| Formula | Space group | Case | Functional | Remark | Result |
|---|---|---|---|---|---|
| K2PdH6 | Fm-3m | - | LDA | - | K0 20 GPa |
| K2GaAlO4 | P2/m | - | r2SCAN | doubtful | mh* (harmonic average over directions) 1.411 m_0 |
| monoclinic NaLiSrBr₄ | Cm | at 1 GPa | HSE06+BSE | - | refractive index n at 589 nm with electron-hole interaction 1.907 |
| tetragonal AgHg₂InSe₄ | I4̄2m | - | PBEsol | - | formation energy -0.3 eV atom⁻¹ |
| monoclinic Tl₂AsPF₈ | C2 | - | r2SCAN | - | maximum zone-centre phonon frequency ω_max of the modelled cell 771.3 cm-1; mixing energy relative to TlAsF₄ and TlPF₄ in the C2 structure 3.581 meV/atom |
| AlGeO3 | P-31m | at 2.5 GPa | HSE06 | - | calculated bandgap 5.3 eV |
| Ag7Al | Fm-3m | - | vdW-DF3-opt1 | - | mean density of states in a window of roughly ±0.2 eV centred on EF 0.227 states/eV per atom |
| rhombohedral SrCdAsI | R3̄m | - | r²SCAN+D3(BJ) | - | effective mass of electrons 0.16 m_0 |